With DFT (r2SCAN), we obtain for a hexagonal HfPt3(0001) slab (space group P6_3/mmc, #194) an E_surf of 1.80 J/m².
Calculations on the (110) surface of CrIr3 (space group Pm-3m) with DFT (PBE) yield an E_surf of 2.94 J/m².
Calculations on the (211) surface of Zr3Al (space group Pm-3m) with DFT (PBE) yield an E_surf of 1.82 J/m².
With DFT (r2SCAN), we obtain for the (011) surface of BaAuSi (space group Immm) an E_surf of 0.53 J/m².
With r2SCAN+rVV10, we obtain for the (100) surface of Hf3PbB (space group Pm-3m) an E_surf of 1.77 J/m².
With r2SCAN+rVV10, we obtain for the (210) surface of LiMgPtSn (space group F-43m) an E_surf of 1.20 J/m².
Calculations on the (001) surface of I-Cu2WS4 (space group I-42m) with r2SCAN+rVV10 yield an E_surf of 0.16 J/m².
In experiments on WC (P-6m2), the mean surface energy is 2.8 J/m². With DFT (r2SCAN), we obtain for a hexagonal tungsten carbide(0001) slab (different surface termination) an E_surf of 4.99 J/m².
Calculations on the (10-11) surface of ThB2 (space group P6/mmm) with DFT (PBE) yield an E_surf of 1.72 J/m².
With r2SCAN+rVV10, we obtain for a cubic Li2PtGa(111) slab (space group F-43m, #216) an E_surf of 0.96 J/m².
With DFT (r2SCAN), we obtain for the (001) surface of NbPtGe (space group Pnma) an E_surf of 1.87 J/m².
Calculations on a tetragonal NaGa4(101) slab (space group I4/mmm, #139) with DFT (r2SCAN) yield an E_surf of 0.67 J/m².